DFT results

When a Fe atom occupying an In lattice site (next to 2 N and 2 P) in In3NP2 (space group I-4m2) (1 in 15) is calculated with SevenNet-0 (machine-learned potential), the substitution energy E_sub is 0.49 eV.
We ran DFT-r2SCAN on Hf2Zr16Zn3N3 (space group P1) (middle pair) and found that its electronic density of states near the Fermi level (within about 0.4 eV) is 0.756 states/eV per atom and its defect–defect interaction energy (negative if attractive) is 0.078 eV.
We ran DFT-r2SCAN on LaYGe3 (space group C2/c) and found that its electronic density of states near the Fermi level (within about 0.4 eV) is 0.491 states/eV per atom.
When SrAuAs (space group P-6m2) is calculated with DFT-r2SCAN, the electronic density of states near the Fermi level (within about 0.4 eV) is 0.116 states/eV per atom.
When a P atom occupying a Ge lattice site (site 3 of 5) in Ge5Si2C (space group Pm) (1 in 20) is calculated with DFT-r2SCAN, the electronic density of states near the Fermi level (within about 0.4 eV) is 0.115 states/eV per atom.
When a (100)-oriented RbMgSb surface (space group P4/nmm) (21.8 Å film) is calculated with DFT-r2SCAN, the calculated band gap is 1.39 eV.
We ran DFT-r2SCAN on a vanadium atom occupying a Nb lattice site in NbAu (space group Cmme) (1 in 16) and found that its substitution energy E_sub is 0.37 eV.
We ran DFT-PBEsol on Zr3CoGe2 (space group Pnma) and found that its formation energy from the elements is -0.78 eV per atom.
When the (001) surface of IrPd8 (space group I4/mmm) (7.7 Å film) is calculated with BLYP (remark: doubtful: it includes the strain energy of another functional's geometry), the γ_surf is 1.16 J m⁻².
We ran MS-PBEl on an O atom occupying a N lattice site in Sr4N2BrI (space group R-3m) (1 in 8) and found that its calculated width of the largest electronic gap close to E_F is 2.001 eV and its calculated E_LUMO − E_HOMO is 0.000 eV.
We ran DFT-r2SCAN on the (100) surface of ZrTa2C (space group Cmmm) (9.6 Å film) and found that its mean distance to the closest neighbouring atom is 2.197 Å, its extent of the slab's atomic coordinates along the surface normal is 7.533 Å and its minimum interatomic distance is 2.124 Å.
We ran vdW-DF3-opt2 on the (110) surface of MgAg2Zn (space group Fm-3m) (4.5 Å film) and found that its work function Φ is 4.21 eV.
When a (001) film of Au5Cu4 (about 7 Å thick) is calculated with DFT-PBEsol, the work function Φ is 4.81 eV.
When a film, in (10-10) orientation, of Hf6ZnSn2 (about 13 Å thick (on the ordered crystal's own axes), with In for the outermost Sn) is calculated with DFT-PBEsol (remark: doubtful: the average over energy may be far from the value at the Fermi level itself, and can even change the other way), the electronic density of states near the Fermi level (within about 0.2 eV) is 1.241 states/eV per atom.
When a neutral Ru antisite on the Bi site in Zr6RuBi2 (space group P31m) (27-atom cell) is calculated with DFT-r2SCAN, the electronic density of states near the Fermi level (within about 0.4 eV) is 0.917 states/eV per atom.
We ran DFT-r2SCAN on MgY2Ni9 (space group R3m) and found that its formation energy from the elements is -0.32 eV per atom.
When PtZnIn (space group F-43m) is calculated with PET-OMAD-S (machine-learned potential), the lowest ω_opt(Γ) (< 0 if imaginary) is 135.2 cm^-1.
We ran PET-OMat-S (machine-learned potential) on a neutral S vacancy (next to 6 Sc) in Sc2ZrS3 (space group P6_3/mmc) (36-atom cell, from the pure elements) and found that its defect formation energy is 3.75 eV.
We ran DFT-HSE06 on Al substituting for Si in Sc3SiC (space group Pm-3m) (1 in 7) and found that its electronic density of states near the Fermi level (within about 0.4 eV) is 0.351 states/eV per atom.
When LaAu6 (space group C2/c) is calculated with SevenNet-0 (machine-learned potential), the compression modulus is 106 GPa.
When a neutral Mg antisite on the Sn site (site 1 of 2) in CsRbMgSn (space group Amm2) (32-atom cell) is calculated with optB86b-vdW (remark: doubtful: the moment doesn't fit the electron count, so bands are partly filled on this k-mesh), the cell spin magnetic moment is 1.476 Bohr magnetons and the maximum spin magnetic moment on a single atom is 0.069 Bohr magnetons.
We ran DFT-r2SCAN on La3Pd2Si2N3 (space group I4/mmm) and found that its length of lattice vector a is 3.909 Å and its unit cell dimension c is 22.46 Å.
When a Ge atom occupying an O lattice site (2-fold site) in β-ZnMoO4 (12.5% Ge) is calculated with r2SCAN+D3(BJ), the cell spin magnetic moment is 2 Bohr magnetons.
We ran r2SCANh on InAl4P4Sb (space group R3m) and found that its calculated width of the largest electronic gap close to E_F is 1.062 eV and its calculated E_LUMO − E_HOMO is 1.062 eV.
When TaTi7Ru6Cu2 (space group C2/m) (far pair) is calculated with r2SCAN-L, the electronic density of states near the Fermi level (within about 0.4 eV) is 0.573 states/eV per atom.
We ran DFT-r2SCAN on Hg2SnSiP4 (space group Ama2) and found that its formation energy from the elements is -0.01 eV per atom.
When HfSnO4 (space group Pnc2) is calculated with DFT-HSE06, the mean Hf–neighbor distance (6 nearest neighbors) is 2.085 Å.
When a neutral Ti antisite on the Co site in Ti2CoAl2 (space group I4mm) (25-atom cell) is calculated with DFT (LDA), the electronic density of states near the Fermi level (within about 0.4 eV) is 0.896 states/eV per atom.
When a (010) film of La2AgSi (about 9 Å thick (on the ordered crystal's own axes)) is calculated with AM05, the electronic density of states near the Fermi level (within about 0.2 eV) is 0.937 states/eV per atom.
We ran rev-vdW-DF2 on a Te atom occupying a Se lattice site (next to 1 Nb and 2 Zr) in a sheet of Zr2NbSe6 (1 in 18) (remark: doubtful: it includes the strain energy of another functional's geometry) and found that its substitution energy E_sub is 0.74 eV.
When a neutral Si vacancy in Ti3Si (space group Pm-3n) (32-atom cell, Si-rich) is calculated with DFT-PBEsol, the defect formation energy is 4.47 eV.
When a (100)-oriented Pt4Cu3 surface (space group I4/mmm) (6.8 Å film) is calculated with DFT-HSE06, the electronic density of states near the Fermi level (within about 0.2 eV) is 0.425 states/eV per atom.